formula  symmetry  theory  electronic density of states near the Fermi level (within about 0.2 eV) [states/eV per atom]  spin polarisation near the Fermi level [%]  maximum spin magnetic moment on a single atom [μ_B]
MnReS4  P2/m  RPBE  0.345  -15.68  0.923